DFT results

CsF₆KMg₂ (P6₃/mmc) by r²SCAN → density ρ 3.76 g/cm^3, ΔE vs. competing phases 57 meV atom⁻¹, atomisation energy per atom 4.51 eV per atom